crystal  symmetry  case  functional  mean phonon thermal conductivity κph at 250 K from the Peierls-Boltzmann equation with a learned interatomic potential [W m⁻¹ K⁻¹]  MLIP-BTE lattice thermal conductivity κL in the best-conducting direction at 250 K [W m⁻¹ K⁻¹]  smallest principal value of the MLIP-based BTE lattice thermal conductivity tensor at 250 K [W m⁻¹ K⁻¹]  MLIP-based Boltzmann-transport lattice thermal conductivity anisotropy (highest/lowest direction) at 250 K  average isotopically pure lattice thermal conductivity at 250 K (BTE, machine-learning potential) [W m⁻¹ K⁻¹]  mean ratio of phonon linewidth to phonon frequency at 250 K from the Boltzmann equation with MLIP force constants [%]
orthorhombic TlBaI3  Pnma  temperature: 250  Boltzmann equation in PET-MAD, on a structure that the potential relaxed and DFT didn't  0.27  0.28  0.25  1.10  0.27  7.7